Co substituting for Cu at the Σ5 (310)[001] symmetric tilt grain boundary in θ-CuAl2 (most stable site, one solute atom per 0.91 nm²) was studied in r²SCAN, where its minimum Co-Al distance from the solute equals 2.30 Å, its minimum Co-Cu distance from the solute equals 2.38 Å, its Bader charge of the Co solute equals -3.64 e and its Voronoi polyhedral volume of the Co solute atom equals 11.2 Å³.